Crystal	System	Functional	Remark	Energy of the molecule beside the bond before it reacts (relative to the free gas and the empty glass) [eV]
organosilicate glass (SiCOH) with one methyl group to three Si (modelled as Si30C10O55H30)	reaction Si-O + HBr → Si-Br + H-O of one molecule with one Si-O bond, at one 1.63 Å bond picked as typical, with the attacked Si bonded to 3 O and 1 C, and the leaving O to 2 Si at an angle of 144° to the bond	r²SCAN on r²SCAN+rVV10 geometries	not checked against measurements; the glass is a bond-switching model	0.32
a-SiC:H with 42 at.% H (modeled as Si₄₀C₄₄H₆₀)	reaction Si-CH3 + HBr → Si-Br + CH4 of one molecule with one Si-CH3 bond, attack at Si in 4-fold C coordination, breaking a typical 1.86 Å bond to C, which has 3 H and 1 Si nearest neighbors and bond angles of 107°, 113° and 114° with that bond	r²SCAN on r²SCAN+rVV10 geometries	not checked against measurements; the glass is a bond-switching model	0.43